Computed values

According to PBEsol+DMFT, Al7Ru (space group #123) has a largest lasting moment of a d shell in the paramagnet of 0.082 μB, a largest instantaneous moment of a d shell of 1.396 μB and a mass enhancement of the quasiparticles of 1.040. According to PBEsol+DMFT, CoBr3 (space group C2/m) has a largest lasting moment of a d shell in the paramagnet of 0.031 μB and a largest instantaneous moment of a d shell of 1.229 μB. According to PBEsol+DMFT, MgFeO4 (space group Pnc2) has a largest lasting moment of a d shell in the paramagnet of 2.029 μB and a largest instantaneous moment of a d shell of 2.549 μB. At the PBEsol+DMFT level, MoGe (space group #129) shows a largest lasting moment of a d shell in the paramagnet of 0.052 μB, a largest instantaneous moment of a d shell of 1.738 μB and a mass enhancement of the quasiparticles of 1.091. According to PBEsol+DMFT, TiZrSi (space group #139) has a largest lasting moment of a d shell in the paramagnet of 0.302 μB, a largest instantaneous moment of a d shell of 1.659 μB and a mass enhancement of the quasiparticles of 1.223. According to PBEsol+DMFT, NbTi3CN3 (space group #25) has a largest lasting moment of a d shell in the paramagnet of 0.108 μB, a largest instantaneous moment of a d shell of 1.622 μB and a mass enhancement of the quasiparticles of 1.150. According to PBEsol+DMFT, Pd3Nb (space group #194) has a largest lasting moment of a d shell in the paramagnet of 0.171 μB, a largest instantaneous moment of a d shell of 1.774 μB and a mass enhancement of the quasiparticles of 1.142. At the PBEsol+DMFT level, layered MoLiO2 (space group #166) (at 2 GPa) shows a largest lasting moment of a d shell in the paramagnet of 0.127 μB, a largest instantaneous moment of a d shell of 1.620 μB and a mass enhancement of the quasiparticles of 1.154. According to PBEsol+DMFT, Al6AgCuNi4 (space group #12) has a largest lasting moment of a d shell in the paramagnet of 0.039 μB, a largest instantaneous moment of a d shell of 0.928 μB and a mass enhancement of the quasiparticles of 1.106. According to PBEsol+DMFT, iron(III) tantalate (FeTaO4) (space group #22) has a largest lasting moment of a d shell in the paramagnet of 4.704 μB and a largest instantaneous moment of a d shell of 4.731 μB. According to PBEsol+DMFT, LaCoSi (space group I41md) has a largest lasting moment of a d shell in the paramagnet of 0.262 μB, a largest instantaneous moment of a d shell of 1.460 μB and a mass enhancement of the quasiparticles of 1.361. According to PBEsol+DMFT, RuMoP (space group #189) has a largest lasting moment of a d shell in the paramagnet of 0.274 μB, a largest instantaneous moment of a d shell of 1.795 μB and a mass enhancement of the quasiparticles of 1.222.